Formula  Space group  Case  Theory  Remark  Result
In<sub>6</sub>P<sub>3</sub>AsSb<sub>2</sub>  No. 156  -  PET-OMat-S (machine-learned potential)  -  shear modulus (Hill average) 21.78 GPa; Young's modulus (Hill average) 56.51 GPa; elastic constant C11 78.25 GPa; elastic constant C12 30.16 GPa; elastic constant C13 28.56 GPa; elastic constant C33 87.50 GPa
ScMnPt<sub>4</sub>  No. 216  -  rMS-RPBEl  -  volume 16.9 Å³/atom
Fe<sub>5</sub>Ge  No. 123  -  PET-OMat-S (machine-learned potential)  -  formation energy -0.01 eV/atom
TaHf<sub>2</sub>C<sub>2</sub>  No. 166  -  r²SCAN+rVV10  -  density of states within about 0.2 eV of the Fermi level 0.659 states/eV per atom
RhCuAl2  P4/mmm  -  PBEsol  -  formation energy -0.66 eV/atom
SrScNi<sub>2</sub>Ga<sub>2</sub>  No. 164  -  HSE06  -  bulk modulus 68 GPa
FrAg<sub>3</sub>S<sub>2</sub>  No. 164  -  vdW-DF2  doubtful: it relaxed to a cell whose proportions differ from the given one's by over 8%  electron effective mass 0.72 m_e
RuPt<sub>2</sub>CoGe<sub>2</sub>  No. 187  -  r2SCAN  -  volume 13.9 Å³/atom
Ta<sub>2</sub>Sn<sub>3</sub>S<sub>10</sub>  No. 164  using the Ta<sub>2</sub>Sn<sub>3</sub>Se<sub>10</sub> cell parameters  LDA  -  density of states within about 0.4 eV of the Fermi level 0.340 states/eV per atom
Ga<sub>6</sub>As<sub>5</sub>Sb  No. 156  -  MACE-MPA-0+D3(BJ) (machine-learned potential)  -  shear modulus (Hill average) 32.65 GPa; Young's modulus (Hill average) 84.39 GPa; elastic constant C11 117.0 GPa; elastic constant C12 44.58 GPa; elastic constant C13 38.92 GPa; elastic constant C33 130.6 GPa
Al<sub>6</sub>N<sub>5</sub>As  No. 146  -0.5% equibiaxial strain in (0001)  TASK  -  electron effective mass 0.29 m_e
IrNi<sub>4</sub>  No. 139  -  LDA  -  volume 10.9 Å³/atom